DFT results

When an O atom (bonded to 4 In; 3.47 Å from the defect) at two interstitial H from a split H2 (charge 0; as one H on metal and a hydroxyl; the metals nearest to either H are In at 1.7 Å, In at 2.7 Å, In at 2.8 Å, In at 2.9 Å and In at 3.2 Å) in amorphous form of In2O3 is calculated with LAK on r2SCAN geometries (remark: such values missed their lab check; a learned potential made the glass; includes a lasting rearrangement of the glass), the ¹⁷O quadrupolar coupling constant C_Q is -1.77 MHz.
When the Ga–B complex (Ga_Mg–B_Mg) in MgO (Fm-3m) (q = +2) is calculated with r2SCAN meta-GGA (remark: such values missed their lab check), the initial-state EB(defective) − EB(pristine) for O 1s, averaged over 2 atoms 1.6 Å from the defect center is 0.70 eV, the O 1s initial-state CLS (binding-energy scale, perfect-crystal reference) of one atom at a distance of 1.9 Å from the defect centre is 2.51 eV, the O 1s initial-state CLS (binding-energy scale, perfect-crystal reference) of one atom at a distance of 2.6 Å from the defect centre is 1.25 eV, the initial-state O 1s BE shift vs. pristine bulk (one atom at 2.7 Å from the defect center, lower-valued of 2 distinct environments there) is -0.14 eV, the O 1s BE(defective) − BE(pristine), initial state only, 2-atom mean for the higher-valued of 2 kinds of site at 2.7 Å from the defect centre is 2.49 eV and the O 1s initial-state CLS (binding-energy scale, perfect-crystal reference) of one atom at a distance of 3.0 Å from the defect centre is 1.11 eV.
We ran optB88-vdW//rev-vdW-DF2 on bond cleavage in adsorbed MoO2Br yielding MoOBr* + O* on the Mo/Si termination of tetragonal MoSi2(110) (remark: this method puts whole depositions too far uphill) and found that its reaction energy for separately adsorbed reactants and products is -0.24 eV.
We ran r2SCAN+rVV10 on a cluster of 6 Mn atoms on a single layer of 1T-PtSe2 (adsorbed without reacting with the surface) (remark: this method missed its lab check; rests on an intact structure that is metastable against reacting with the surface; its magnetic state differs between methods; the flat form isn't level) and found that its heaped or upright minus flat-lying energy difference is -0.58 eV.